When AlH$_2$(a) → AlH(a) + H(a) on RuAl(110)-Al/Ru is calculated with optB88-vdW//rev-vdW-DF2 (remark: the same calculation in rev-vdW-DF2 missed its lab check), the activation barrier from the adsorbed reactant is 0.07 eV. When the transformation of [CH$_3$][N]1[Si]2[N]([CH$_3$])[C]12[CH$_3$]* to cyclo[C(CH$_3$)N(CH$_3$)SiN(CH$_3$)]* on a Co(0001) slab is calculated with rev-vdW-DF2 (remark: this method missed its lab check; an earlier saddle may be higher; further bonds break past the saddle), the activation barrier from the adsorbed reactant is 0.63 eV.